Computed values

Sc$_2$SbS [No. 59] by DFT-HSE06 → volume 22 Å³ per atom
V$_3$SnSe$_8$ [No. 164] by rev-vdW-DF2 → volume 22 Å³ per atom
Ti8V4Pd3Au [Cm] by PET-OMAD-S (machine-learned potential) → volume 15 Å³ per atom
Na$_2$CaBr$_4$ [No. 12] by PET-OMat-S (machine-learned potential) → volume 32 Å³ per atom